Simulation summary

Q: What does r²SCAN give for tetragonal Tl2SeI4 [I4/mmm, no. 139]?
A: The harmonic mean of the directional hole effective masses is 0.854 m_e.